First-principles data

r2SCAN on r2SCAN+rVV10 geometries predicts that a surface Hf atom (bonded to 6 O, and to Cl of the adsorbate; 1.9 Å below the adsorbate-free surface's top heavy atom; one of 2 alike) beside intact adsorbed MoOCl4 on hydroxylated (-111) face of monoclinic-phase HfO2 bearing 2.3 terminal and 2.3 bridging OH groups per square nanometer (coverage 0.76 per nm²) (remark: partly dissociated, with a bond stretched by over 18%; a bond of the surface opens) has a Bader atomic charge q(Hf) in the electronic ground state of 2.64 e, a net Bader charge of the core-ionized hafnium atom, core-hole charge included of 2.77 e and a range of initial-state Hf 4f7/2 core-level shifts among like atoms (max − min) of 0.26 eV.